Simulation summary

Calculations on the etch step (*N)2(*NH)SnF + HF(g) + H2O(g) → (*N)2SnF2···*NH2 + H2O(g) (HF adding across the Sn-N back bond (to *NH), with H2O as the proton's relay; Sn in place of the reacting Si atom) on β-Si3N4(0001) with 6.0 NH2 and 6.0 NH per nm² (1.50 nm² cell) with RPBE//r2SCAN+rVV10 (remark: not checked against measurements) yield a total adsorption energy of the two co-adsorbed reactants (negative for exothermic adsorption) of -0.66 eV. Calculations on the etch step (*O)2Si(OH)2 + HF(g) + NH3(g) → (*O)2SiF(OH) + H2O(g) + NH3(g) (HF replacing OH, with NH3 as the proton's relay) on amorphous SiO2 (4.1 OH/nm²) (starting geometry around one Si atom: Si-O bonds of 1.60, 1.63, 1.64 and 1.64 Å, in a cell of 1.45 nm²) with HSE06-D3(BJ)//r2SCAN+rVV10 (remark: not checked against measurements; a proton is already shared or passed in the adsorbed state; one patch of a glass that a learned potential made; one site of one small amorphous model; the surface is metastable, as it has a lower form) yield a total adsorption energy of both molecules before reaction, negative if bound of -1.76 eV.